{"formula": "Rb₅Sr₂As₃ (rubidium strontium arsenide)", "sg": "I4/mmm, #139", "xc": "DFT-PBEsol", "remark": "doubtful: it includes the strain energy of another functional's geometry", "formation energy [eV per atom]": -0.66}